Within DFT (r2SCAN), MgZr3P4 in P2/c is found to have an unscreened free-carrier plasma energy ħω_p of 3.93 eV, a smallest principal value of unscreened ħω_p of 3.60 eV, a lowest plasmon energy of 18.43 eV, a solar absorptivity of the opaque material of 53 %, a luminous transmittance of a 10 nm thick film of 36 % and a width of the hyperbolic region of 0.00 eV. Within DFT (r2SCAN), Sc8P3Te4S in R-3m is found to have an unscreened free-carrier plasma energy ħω_p of 3.16 eV, a smallest principal value of unscreened ħω_p of 1.89 eV, a lowest plasmon energy of 17.40 eV, a solar absorptivity of the opaque material of 59 %, a luminous transmittance of a 10 nm thick film of 46 % and a width of the hyperbolic region of 0.48 eV. Y3Cu3Zn8 in Immm was studied in DFT (r2SCAN), where its unscreened free-carrier plasma energy ħω_p equals 3.81 eV, its smallest principal value of unscreened ħω_p equals 3.36 eV, its lowest plasmon energy equals 13.34 eV, its Q_LSP (−ε′/ε″) at 633 nm equals 0.74, its solar absorptivity of the opaque material equals 33 % and its luminous transmittance of a 10 nm thick film equals 31 %. Within DFT (r2SCAN), Zr2N in I4_1/amd is found to have an unscreened free-carrier plasma energy ħω_p of 3.26 eV, a lowest plasmon energy of 16.99 eV, a Q_LSP (−ε′/ε″) at 633 nm of 0.09, a solar absorptivity of the opaque material of 44 %, a luminous transmittance of a 10 nm thick film of 26 % and a width of the hyperbolic region of 0.00 eV. Ru in Fm-3m was studied in DFT (r2SCAN), where its unscreened free-carrier plasma energy ħω_p equals 10.77 eV, its lowest plasmon energy equals 10.15 eV, its Q_LSP (−ε′/ε″) at 633 nm equals 0.46, its solar absorptivity of the opaque material equals 20 %, its luminous transmittance of a 10 nm thick film equals 7 % and its average interband contribution to Im(ε) in the 800–2500 nm range equals 48. Ag5SF2 in Cm was studied in DFT (r2SCAN), where its unscreened free-carrier plasma energy ħω_p equals 3.04 eV, its smallest principal value of unscreened ħω_p equals 0.95 eV, its solar absorptivity of the opaque material equals 61 %, its luminous transmittance of a 10 nm thick film equals 51 %, its width of the hyperbolic region equals 1.09 eV and its average interband contribution to Im(ε) in the 800–2500 nm range equals 2.6. Within DFT (r2SCAN), Sc3InO in Imma is found to have an unscreened free-carrier plasma energy ħω_p of 2.04 eV, a smallest principal value of unscreened ħω_p of 1.63 eV, a lowest plasmon energy of 9.09 eV, a solar absorptivity of the opaque material of 49 %, a luminous transmittance of a 10 nm thick film of 31 % and a width of the hyperbolic region of 0.00 eV. Sr2PtAl in Amm2 was studied in DFT (r2SCAN), where its unscreened free-carrier plasma energy ħω_p equals 3.66 eV, its smallest principal value of unscreened ħω_p equals 2.14 eV, its lowest plasmon energy equals 6.67 eV, its Q_LSP (−ε′/ε″) at 633 nm equals 0.57, its solar absorptivity of the opaque material equals 42 % and its luminous transmittance of a 10 nm thick film equals 48 %. Mg4Au5Al in P4/mmm was studied in DFT (r2SCAN), where its unscreened free-carrier plasma energy ħω_p equals 8.15 eV, its smallest principal value of unscreened ħω_p equals 7.27 eV, its lowest plasmon energy equals 14.38 eV, its Q_LSP (−ε′/ε″) at 633 nm equals 1.9, its solar absorptivity of the opaque material equals 15 % and its luminous transmittance of a 10 nm thick film equals 21 %. LaRhIrGa2 in P4/nmm was studied in DFT (r2SCAN), where its unscreened free-carrier plasma energy ħω_p equals 3.75 eV, its smallest principal value of unscreened ħω_p equals 2.76 eV, its lowest plasmon energy equals 13.54 eV, its solar absorptivity of the opaque material equals 42 %, its luminous transmittance of a 10 nm thick film equals 21 % and its width of the hyperbolic region equals 0.00 eV. Within r²SCAN+rVV10, MgTi8S16 in P-3m1 is found to have an unscreened free-carrier plasma energy ħω_p of 2.19 eV, a smallest principal value of unscreened ħω_p of 0.64 eV, a lowest plasmon energy of 0.67 eV, an above-plasmon transparency window width of 0.11 eV, a solar absorptivity of the opaque material of 65 % and a luminous transmittance of a 10 nm thick film of 39 %. HfRuAl in Cmcm was studied in DFT (r2SCAN), where its unscreened free-carrier plasma energy ħω_p equals 4.71 eV, its smallest principal value of unscreened ħω_p equals 3.81 eV, its lowest plasmon energy equals 18.83 eV, its solar absorptivity of the opaque material equals 46 %, its luminous transmittance of a 10 nm thick film equals 26 % and its width of the hyperbolic region equals 0.00 eV. Within DFT (r2SCAN), CsHg3F9 in P6/mmm is found to have an unscreened free-carrier plasma energy ħω_p of 2.82 eV, a smallest principal value of unscreened ħω_p of 2.40 eV, a lowest plasmon energy of 2.37 eV, an above-plasmon transparency window width of 2.38 eV, a solar absorptivity of the opaque material of 52 % and a luminous transmittance of a 10 nm thick film of 96 %. Within DFT (r2SCAN), Ba2Pt2Au in C2/c is found to have an unscreened free-carrier plasma energy ħω_p of 2.44 eV, a smallest principal value of unscreened ħω_p of 1.83 eV, a lowest plasmon energy of 20.22 eV, a solar absorptivity of the opaque material of 54 %, a luminous transmittance of a 10 nm thick film of 33 % and a width of the hyperbolic region of 0.00 eV. Mg2InBi2 in P2_1/m was studied in r²SCAN+rVV10, where its unscreened free-carrier plasma energy ħω_p equals 3.82 eV, its smallest principal value of unscreened ħω_p equals 3.31 eV, its lowest plasmon energy equals 12.71 eV, its solar absorptivity of the opaque material equals 44 %, its luminous transmittance of a 10 nm thick film equals 15 % and its width of the hyperbolic region equals 0.00 eV. Within DFT (r2SCAN), LaRh4Cu in P-6m2 is found to have an unscreened free-carrier plasma energy ħω_p of 4.18 eV, a smallest principal value of unscreened ħω_p of 3.05 eV, a lowest plasmon energy of 9.92 eV, a Q_LSP (−ε′/ε″) at 633 nm of 0.32, a solar absorptivity of the opaque material of 33 % and a luminous transmittance of a 10 nm thick film of 17 %.